## monoclinic ordered FeGe<sub>0.5</sub>Si<sub>0.5</sub> (P2<sub>1</sub>, no. 4)
PBE results
density of states within about 0.2 eV of the Fermi energy: 0.853 states/eV per atom
spin polarisation near the Fermi level: -63.90 %
highest spin moment of any atom: 1.097 μ_B

## 2H-Ag, -1.2% isotropic strain within the (0001) plane
PBE+D3(BJ) results
density of states within about 0.2 eV of the Fermi energy: 0.284 states/eV per atom
average Fermi velocity: 13.33 10⁵ m/s
average in-plane normal stress (+ tensile, − compressive): -2.637 GPa

## orthorhombic ordered NbAs<sub>0.5</sub>P<sub>0.5</sub> (Imm2, no. 44)
r2SCAN results
remark: doubtful
density of states within about 0.2 eV of the Fermi energy: 0.153 states/eV per atom

## rhombohedral PtPdNi<sub>2</sub> (R3m, no. 160)
PBEsol results
density of states within about 0.2 eV of the Fermi energy: 1.587 states/eV per atom
average Fermi velocity: 2.693 10⁵ m/s
spin polarisation near the Fermi level: -67.75 %
highest spin moment of any atom: 0.855 μ_B

## ZrSnSe<sub>2</sub>Te<sub>2</sub>, nanosheet, +4.8% uniaxial strain along the shortest lattice vector
r2SCAN results
density of states within about 0.2 eV of the Fermi energy: 0.280 states/eV per atom

## rhombohedral Pb<sub>2</sub>CGe (R3m, no. 160)
PBE results
density of states within about 0.2 eV of the Fermi energy: 0.406 states/eV per atom
average Fermi velocity: 8.604 10⁵ m/s

## monoclinic Sn<sub>4</sub>Ge<sub>3</sub> (C2/m, no. 12)
r2SCAN results
remark: doubtful
density of states within about 0.2 eV of the Fermi energy: 0.441 states/eV per atom

## SbNiO3 (R3c)
PBEsol results
remark: not the ground state
density of states within about 0.2 eV of the Fermi energy: 0.431 states/eV per atom
spin polarisation near the Fermi level: -40.61 %
highest spin moment of any atom: 1.370 μ_B

## tetragonal Eu<sub>2</sub>SnTiO<sub>6</sub> (P4/mmm, no. 123)
PBEsol results
remark: doubtful
density of states within about 0.2 eV of the Fermi energy: 0.461 states/eV per atom
spin polarisation near the Fermi level: 86.88 %

## tetragonal TaTiRu<sub>3</sub>Co<sub>3</sub> (P4mm, no. 99), (001)-plane biaxial strain: -3%, cell clamped out of plane
r2SCAN results
density of states within about 0.2 eV of the Fermi energy: 0.987 states/eV per atom
strain energy: 46.77 meV/atom
average in-plane normal stress (+ tensile, − compressive): -20.40 GPa

## Ru2Pt (P63/mmc)
PBE results
density of states within about 0.2 eV of the Fermi energy: 1.147 states/eV per atom

## hexagonal IrCu (P-6m2, no. 187)
r2SCAN results
density of states within about 0.2 eV of the Fermi energy: 1.141 states/eV per atom
average Fermi velocity: 3.192 10⁵ m/s

## PbSi3CGe3 (R3m), at 1.5 GPa
GFN1-xTB (tight binding) results
density of states within about 0.2 eV of the Fermi energy: 0.220 states/eV per atom

## HfZrTi2N4 (Pmmm), -1.2% biaxial strain in the (100) plane
PBEsol results
density of states within about 0.2 eV of the Fermi energy: 0.390 states/eV per atom
strain energy: 5.925 meV/atom
average in-plane normal stress (+ tensile, − compressive): -7.391 GPa

## tetragonal TaO<sub>2</sub> (P4<sub>2</sub>/mnm, no. 136), fixed HfO<sub>2</sub> cell
LAK results
density of states within about 0.2 eV of the Fermi energy: 0.668 states/eV per atom

## monoclinic CoNi<sub>3</sub>Ge<sub>2</sub>Si<sub>2</sub> (Pm, no. 6), -1.5% uniaxial strain parallel to [010]
PBE results
density of states within about 0.2 eV of the Fermi energy: 0.295 states/eV per atom

## rhombohedral PbGe (R-3m, no. 166)
PBE results
density of states within about 0.2 eV of the Fermi energy: 0.569 states/eV per atom
average Fermi velocity: 7.321 10⁵ m/s

## Fe2SeTe (P-6m2)
PBEsol results
density of states within about 0.2 eV of the Fermi energy: 0.976 states/eV per atom
average Fermi velocity: 2.717 10⁵ m/s
spin polarisation near the Fermi level: -24.07 %
highest spin moment of any atom: 1.682 μ_B

## orthorhombic HfTi<sub>2</sub>N<sub>3</sub> (Immm, no. 71), +2.4% uniaxial strain parallel to [100]
rev-vdW-DF2 results
density of states within about 0.2 eV of the Fermi energy: 0.421 states/eV per atom

## Bi (P63/mmc)
AM05 results
density of states within about 0.2 eV of the Fermi energy: 0.615 states/eV per atom
average Fermi velocity: 11.55 10⁵ m/s
energy difference ΔE with respect to the R-3m phase: 92.94 meV/atom

## CoPtNi2Si4 (Pm), +1% biaxial strain in the (001) plane
PBEsol results
density of states within about 0.2 eV of the Fermi energy: 0.285 states/eV per atom
strain energy: 2.500 meV/atom
average in-plane normal stress (+ tensile, − compressive): 3.167 GPa

## HfTiSi2 (Cmmm)
LDA results
density of states within about 0.2 eV of the Fermi energy: 0.528 states/eV per atom

## Hf3Zr2N5 (Immm), -4.5% uniaxial strain along [010], other dimensions held
rev-vdW-DF2 results
density of states within about 0.2 eV of the Fermi energy: 0.281 states/eV per atom

## trigonal Hf<sub>2</sub>TaS<sub>5</sub>Se (P3m1, no. 156)
PBE results
density of states within about 0.2 eV of the Fermi energy: 0.272 states/eV per atom

## TaWN2 (P3m1)
PBEsol results
density of states within about 0.2 eV of the Fermi energy: 0.620 states/eV per atom

## rhombohedral SbFeO<sub>3</sub> (R3c, no. 161), moments aligned ferromagnetically
PW91 results
density of states within about 0.2 eV of the Fermi energy: 0.713 states/eV per atom
spin polarisation near the Fermi level: -65.19 %
highest spin moment of any atom: 2.080 μ_B

## TlGaBi2 (P4/mmm), on the lattice of TlInBi2
SCAN results
density of states within about 0.2 eV of the Fermi energy: 0.441 states/eV per atom

## tetragonal MoB (I4<sub>1</sub>/amd, no. 141), +2% uniaxial strain parallel to [110]
LDA results
density of states within about 0.2 eV of the Fermi energy: 0.343 states/eV per atom

## orthorhombic AgCu<sub>5</sub>Sb<sub>2</sub> (Amm2, no. 38), (001)-plane biaxial strain: +2%, cell clamped out of plane
PBE results
density of states within about 0.2 eV of the Fermi energy: 0.268 states/eV per atom
strain energy: 7.600 meV/atom
average in-plane normal stress (+ tensile, − compressive): 3.757 GPa

## SrAu2As2 (P4/nmm)
PBEsol results
density of states within about 0.2 eV of the Fermi energy: 0.394 states/eV per atom

## TaReS2Se2 (R3m)
optB88-vdW results
density of states within about 0.2 eV of the Fermi energy: 0.711 states/eV per atom

## trigonal NbSbI (P3m1, no. 156)
LDA results
density of states within about 0.2 eV of the Fermi energy: 0.875 states/eV per atom
average Fermi velocity: 3.404 10⁵ m/s